Calculations on SnSi4C5 (P3m1, trigonal) (+4.5% [11-20] uniaxial strain) with GGA-PBE yield an orientationally averaged effective hole mass (harmonic average) of 0.596 mₑ. Calculations on AlB3P4 (P-43m, cubic) (+4.5% [111] uniaxial strain) with DFT-LDA yield an orientationally averaged effective hole mass (harmonic average) of 0.311 mₑ, a strain energy E_s of 22.12 meV atom⁻¹ and a uniaxial stress (tension positive) of 11.78 GPa. With PBE+D3, we obtain for PbSi4C5 (R3m, rhombohedral) (remark: doubtful: the gap is so narrow that the bands may be inverted) an orientationally averaged effective hole mass (harmonic average) of 0.631 mₑ. With GGA-PBEsol, we obtain for Tl2MgZnH6 (Fm-3m, cubic) (+0.8% (110) biaxial strain) (remark: doubtful) an orientationally averaged effective hole mass (harmonic average) of 0.491 mₑ. With GGA-PBE, we obtain for W2TeO9 (Cmmm) (+3% shear strain between [100] and [001]) (remark: doubtful) an orientationally averaged effective hole mass (harmonic average) of 1.690 mₑ. Calculations on Al3As2Sb (Cm, monoclinic) with PBE+D4 yield an orientationally averaged effective hole mass (harmonic average) of 0.223 mₑ. With GGA-PBEsol, we obtain for a 2D slab of Mo3S4Se2 an orientationally averaged effective hole mass (harmonic average) of 0.622 mₑ. Calculations on ScInN2 (P4/nmm, tetragonal) with AM05 (remark: doubtful) yield an orientationally averaged effective hole mass (harmonic average) of 0.497 mₑ.